When SnPtMg2 (P63/mmc) is calculated with OFR2, the DOS near EF (about ±0.2 eV) is 0.205 states/eV per atom.
We ran rMS-RPBEl on a neutral Cu monovacancy (site 2 of 2) in Cu3Ba2O5 (Cmmm) (50-atom cell, chemical potentials of the pure elements) (remark: doubtful: it includes the strain energy of another functional's geometry) and found that its ΔEf is 0.70 eV.
When Hg3BeS4 (I-42m) is calculated with PET-OMat-S (machine-learned potential) (remark: without LO-TO splitting), the ω_max(Γ) is 475 cm^-1.
We ran PBEsol on In11CdSc2Y2 (I4mm) (intermediate defect pair) (remark: doubtful: the reference from which the result counts may be unsound) and found that its pair interaction energy (negative = attractive) is -0.146 eV.
When InAlS2 (C2) is calculated with HSE06, the computed band gap is 1.91 eV.
When a nanosheet of SnNbSe4 (C2/m) (1 ML) is calculated with r2SCAN+D3(BJ), the ΔHf is -0.55 eV/atom.
When the (110) surface of HfPd2Au (P4/mmm) (4.8 Å film) is calculated with r2SCAN+SOC, the computed band gap is 0.00 eV.
When a neutral N vacancy (next to 2 Ti and 4 Zr) in Hf3Zr3Ti2N8 (Cm) (48-atom cell, from the pure elements) is calculated with r2SCAN, the ΔEf is 3.37 eV.
We ran PBEsol on ordered Hg0.5Zn0.5S (010) (Cm) (t_film = 9.8 Å) and found that its E_surf is 0.35 J/m2.
When RhLaP (110) (I41md) (t_film = 7.2 Å) is calculated with vdW-DF-cx, the workfunction is 3.59 eV.
We ran r2SCAN-L on Fe-site As in Al6Fe (Cmcm) (substituted fraction x = 1/4) and found that its DOS near EF (about ±0.4 eV) is 0.408 states/eV per atom.
When a nanosheet of ZnPSeS2 (C2/m) (1 ML) is calculated with r2SCAN+D3(BJ), the ΔHf is -0.46 eV/atom.